First-principles data

We ran r²SCAN on an In atom (bonded to 5 O; 2.57 Å from the defect) at an O vacancy (charge +2; the missing O was bonded to 2 In and 1 Ga; nearest metals In at 2.5 Å, In at 2.6 Å, Ga at 2.6 Å, Ga at 3.2 Å and Zn at 3.2 Å) in amorphous InGaZnO4 quenched at 3 K/ps (remark: such values missed their lab check, which had only other elements; a learned potential made the glass; the sign means little, as η is near 1) and found that its quadrupole coupling C_Q of ¹¹⁵In is 262 MHz and its field-gradient asymmetry η is 0.97.